Simulation summary

Compound; Space group; System; Functional; Remark; Result
KCu4AsS4; P21; Mg on the Cu site (Mg_Cu), 2a site at x = 0.42, y = 0.12, z = 0.87, growth conditions giving the lowest defect formation energy; r2SCAN with HSE06 band edges; -; "formation energy with Fermi level at valence band top (charge +1) -0.06 eV; formation energy with Fermi level at valence band top (charge -1) 3.04 eV"
monoclinic HfO2; P21/c; Ca on Hf's site next to La on Hf's site; r2SCAN; the host may rearrange around Ca_Hf–La_Hf(-1); metastable transition level above valence band (-1/-2) 1.09 eV
Na2Li2B2O5; Cmcm; (001) face, terminated by half a plane of NaO over B; r2SCAN; -; surface energy 0.82 J/m²
alpha-BaZn2As2; Pnma; interstitial As; r2SCAN with HSE06 band edges; -; "transition level above valence band (+1/-1) 0.28 eV; transition level below conduction band (+1/-1) 0.51 eV"
K2Zr(BO3)2; R-3m; O vacancy (V_O); DD-RSH-CAM; -; "transition level above valence band (+2/+1) 4.39 eV; transition level below conduction band (+2/+1) 3.21 eV; transition level above valence band (+1/0) 4.60 eV; transition level below conduction band (+1/0) 3.00 eV; transition level above valence band (0/-1) 6.58 eV; transition level below conduction band (0/-1) 1.01 eV"
Li4Ca2MgSi2N6; C2/m; Al on Si's site; r2SCAN with HSE06 band edges; further charges may be stable; "zero phonon line (electron capture at charge 0) 3.65 eV; relaxation energy (electron capture at charge 0) 0.78 eV; mean phonon energy (electron capture at charge 0) 69 meV; lower bound on the Huang Rhys factor (electron capture at charge 0) 11.3; classical barrier to nonradiative capture (electron capture at charge 0) 2.65 eV; emission peak if radiative (electron capture at charge 0) 2.87 eV"
silver zinc aluminum sulfide (AgZn2AlS4); I-42m; interstitial H atom (H_i), in the growth limit that most favours this defect; r2SCAN with HSE06 band edges; -; formation energy with Fermi level in mid gap 1.69 eV
Sb3AsTe6; P21/m; (10-2) face, terminated by Te over Te and Te; r2SCAN+rVV10; -; outer atoms move out from slab middle (Te) 0.33 Å
Pd2Si; P-62m; dilute Te solute; r2SCAN; it replaces Si; "heat of solution at saturation 0.47 eV; change of volume 12.8 Å³ per solute atom"
C3H6KO7P; P212121; (100) face, terminated by KHO (out of KHO2) over HO, HO (out of HC2O), half a plane of O, P, 2 C (out of HC2O), O, H, O (out of KHO2) and H2C, from the bulk band edges; r2SCAN+rVV10; -; ionization potential 5.58 eV
AgCuGa2Te2Se2; C2; Te on Se's site, in the growth that favours it most; r2SCAN+rVV10 with HSE06 band edges; -; formation energy with Fermi level at valence band top (charge 0) -0.07 eV
Pb2(BO3)Br; P321; N on the O site (N_O); HSE06; -; "transition level above valence band (+1/0) 0.55 eV; transition level below conduction band (+1/0) 3.74 eV; transition level above valence band (0/-1) 1.53 eV; transition level below conduction band (0/-1) 2.76 eV"